Crystal	Case	Theory	Remark	Molecular adsorption energy (negative if bound) [eV]
clean TiN(100)	SiH3(NSi2H6) adsorbed on a full inhibitor layer of butanethiol (bound by BuSH → C4H9S* + ½ H2; 5.6 per nm²), lateral cell area: 1.78 nm²	r2SCAN+rVV10	not checked against measurements; the reference layer relaxed to a lower form	-0.32